DFT results

r2SCAN+SOC predicts that a Ge substitutional on As in BaCu6As2 in P4/mmm (1 in 8) has an electronic DOS in a window of about ±0.4 eV centered on the Fermi energy of 0.296 states/eV per atom.
PBEsol predicts that Ti5Ge3N in P63/mcm has an electronic DOS in a window of about ±0.4 eV centered on the Fermi energy of 0.579 states/eV per atom.
r2SCAN+D3(BJ) predicts that Y5TiN6 in C2/m has an electronic DOS in a window of about ±0.4 eV centered on the Fermi energy of 0.171 states/eV per atom.
PBEsol predicts that neutral interstitial N in RuPtO4 in P21/c (24-atom cell) has an electronic DOS in a window of about ±0.4 eV centered on the Fermi energy of 0.443 states/eV per atom.
r²SCAN gives WInO4 in P21/c an electronic DOS in a window of about ±0.4 eV centered on the Fermi energy of 0.397 states/eV per atom.
HSE06 predicts that a neutral Sb interstitial in Zr10AlSnSb4 in C2 (32-atom cell) has an electronic DOS in a window of about ±0.4 eV centered on the Fermi energy of 0.503 states/eV per atom.
r²SCAN predicts that Ni substituting for Pd (site 2 of 5) in MnPd11 in Immm (1 in 33) (remark: not the ground state) has an electronic DOS in a window of about ±0.4 eV centered on the Fermi energy of 1.085 states/eV per atom, a spin polarisation near the Fermi level of -26.01 %, a net magnetic moment of the simulation cell (spin only) of 24.73 μB and a maximum spin magnetic moment on a single atom of 4.264 μB.
OFR2 gives Hf6PtTe2 in P31m an electronic DOS in a window of about ±0.4 eV centered on the Fermi energy of 0.582 states/eV per atom.
LDA gives Sc5BiTe4 in C2/m an electronic DOS in a window of about ±0.4 eV centered on the Fermi energy of 0.750 states/eV per atom.
AM05 predicts that a Ga substitutional on Sn (3-fold site) in SnSTe in R3m (1 in 8) has an electronic DOS in a window of about ±0.4 eV centered on the Fermi energy of 0.348 states/eV per atom.
PBEsol predicts that G-phase MnAl12 has an electronic DOS in a window of about ±0.4 eV centered on the Fermi energy of 0.296 states/eV per atom.
SG4 gives PtNi5Se8 in I-4m2 an electronic DOS in a window of about ±0.4 eV centered on the Fermi energy of 0.593 states/eV per atom.
TM predicts that Mn4IrPt3Sn4 in P-43m has an electronic DOS in a window of about ±0.4 eV centered on the Fermi energy of 0.653 states/eV per atom, a spin polarisation near the Fermi level of -21.94 %, a maximum spin magnetic moment on a single atom of 3.744 μB and a ΔE_mix vs. F-43m MnPtSn and F-43m MnIrSn of 2.739 meV atom⁻¹.
MS-PBEl gives BaSrZn4AlSn3 in I212121 (remark: doubtful) an electronic DOS in a window of about ±0.4 eV centered on the Fermi energy of 0.249 states/eV per atom.
PBEsol predicts that A15 Nb3Ga has an electronic DOS in a window of about ±0.4 eV centered on the Fermi energy of 1.243 states/eV per atom.
HSE06 gives Ca8Y in I4/mmm an electronic DOS in a window of about ±0.4 eV centered on the Fermi energy of 0.929 states/eV per atom.
optB88-vdW gives Ag substituting for Au (site 5 of 7) in Pd2Au7CuSn6 in Pm (14.3% Ag) (remark: doubtful: the cells may differ in a second way, such as a distortion that only some of them made, so their differences needn't come from the stated change) an electronic DOS in a window of about ±0.4 eV centered on the Fermi energy of 0.369 states/eV per atom.
rMS-RPBEl predicts that Pb substituting for Bi in Ga3Bi in P63/mmc (1 in 6) (remark: doubtful) has an electronic DOS in a window of about ±0.4 eV centered on the Fermi energy of 0.363 states/eV per atom.
BEEF-vdW predicts that Sn3Ge11 in R3m has an electronic DOS in a window of about ±0.4 eV centered on the Fermi energy of 0.065 states/eV per atom.
rev-vdW-DF2 gives MgCu6Si2 in P4/mmm an electronic DOS in a window of about ±0.4 eV centered on the Fermi energy of 0.280 states/eV per atom.
r²SCAN predicts that Nb2Mn3Rh in P63/mmc has an electronic DOS in a window of about ±0.4 eV centered on the Fermi energy of 1.009 states/eV per atom.
BEEF-vdW predicts that a neutral Al vacancy (next to 4 As) in Al4NAs3 in C2 (48-atom cell) has an electronic DOS in a window of about ±0.4 eV centered on the Fermi energy of 0.146 states/eV per atom.
PBEsol predicts that a Cd substitutional on In in Y3Rh2AuIn3 in P-62m (16.7% Cd) has an electronic DOS in a window of about ±0.4 eV centered on the Fermi energy of 0.600 states/eV per atom.
PBEsol predicts that an Al substitutional on Si in Fe5Ga2Si in I4/mmm (1 in 4) has an electronic DOS in a window of about ±0.4 eV centered on the Fermi energy of 0.874 states/eV per atom, a spin polarisation near the Fermi level of 17.35 %, a net magnetic moment of the simulation cell (spin only) of 9.075 μB and a maximum spin magnetic moment on a single atom of 2.112 μB.
PBEsol predicts that SmLu3S8 in P1 has an electronic DOS in a window of about ±0.4 eV centered on the Fermi energy of 0.632 states/eV per atom, a spin polarisation near the Fermi level of 86.14 %, a maximum spin magnetic moment on a single atom of 5.221 μB and a ΔE_mix vs. P21/c LuS2 and P21/c SmS2 of 4.271 meV atom⁻¹.
HSE06 predicts that Ta2S3 in P6322 has an electronic DOS in a window of about ±0.4 eV centered on the Fermi energy of 0.398 states/eV per atom.
r²SCAN gives MgCd3Sc6Ag2 in I4mm an electronic DOS in a window of about ±0.4 eV centered on the Fermi energy of 0.866 states/eV per atom, an arithmetic mean of the Voigt and Reuss shear moduli of 37.87 GPa, a Hill Young's modulus EH of 96.87 GPa, a ΔE_mix vs. P4/mmm Mg2Sc3Ag and P4/mmm Cd2Sc3Ag of -3.728 meV atom⁻¹, a Poisson's ratio νH in the Hill approximation of 0.279 and a longitudinal sound velocity vl (polycrystalline) of 4.745 km s⁻¹.
r²SCAN predicts that a Sr substitutional on K in K2ScRuO6 in Fm-3m (1 in 8) has an electronic DOS in a window of about ±0.4 eV centered on the Fermi energy of 0.450 states/eV per atom.
r2SCAN+SOC predicts that Sc4C2Bi in R-3m has an electronic DOS in a window of about ±0.4 eV centered on the Fermi energy of 0.553 states/eV per atom.
LDA predicts that Pt substituting for Ge in Hf4Co7Ge6 in Im-3m (1 in 12) has an electronic DOS in a window of about ±0.4 eV centered on the Fermi energy of 0.525 states/eV per atom.
HSE06 gives Cl substituting for N (6-fold site) in Ca3Ta3WN8 in R-3m (1 in 16) (remark: doubtful: the average over energy may be far from the value at the Fermi level itself, and can even change the other way) an electronic DOS in a window of about ±0.4 eV centered on the Fermi energy of 0.307 states/eV per atom.
PBEsol predicts that neutral interstitial O in ZnB2CrO6 in R-3 (40-atom cell) has an electronic DOS in a window of about ±0.4 eV centered on the Fermi energy of 0.310 states/eV per atom, a spin polarisation near the Fermi level of 99.78 %, a net magnetic moment of the simulation cell (spin only) of 8 μB and a maximum spin magnetic moment on a single atom of 1.885 μB.